| Crystal | Symmetry | Theory | Remark | Average altermagnetic spin splitting (HSE06) [eV] |
|---|---|---|---|---|
| CuFeCl4 | P-42c | a study of an altermagnet's splitting in HSE06 (with r²SCAN's k-mesh correction) | - | 0.045 |
| BaCrRuH7 | P42/mmc | a test of r²SCAN's magnetic order (no splitting calculated) | - | 0.000 |
| Mn4OSe3 | I-42m | HSE06 | - | 0.042 |
| TlCuFeS2 | Cc | a study of an altermagnet's splitting in HSE06 (with r²SCAN's k-mesh correction) | from a coarse k-mesh | 0.073 |